Calculated properties

Compound  Space group  System  Method  Surface relaxation Δz of the outer Cu atoms (relative to the slab center, outward positive) [Å]
(001)-oriented GaCu2F6 surface  #58  Cu termination above 2 F  r²SCAN  -1.20